Computed values

We ran GGA-PBEsol on the (001) facet of Ca4Sn2N in I41/amd, no. 141 (21.5 Å thick film) and found that its work function is 3.68 eV.

We ran r²SCAN on the (010) surface of Ag3Zn3Ga2 in C2/m (5.1 Å film) and found that its specific surface energy is 0.86 J m-2.